When a vacuum-separated HfO2 (100) slab containing 8 cation planes and constructed from the tetragonal structure (space group P42/nmc) (atomic oxygen chemisorbed as peroxide, 3 per side in each 37 Å² surface cell, axes of the 3.6 × 3.6 × 5.2 Å cell) is calculated with r2SCAN+rVV10 (remark: not checked against measurements; only metastable; rough), the energy of a triplet state above the singlet is 3.4 eV.